Simulation summary

Formula  Space group  Functional  E_f [eV atom⁻¹]
rhombohedral Cd₂CsBO₃BrCl  R3, no. 146  DFT-PBEsol  -1.68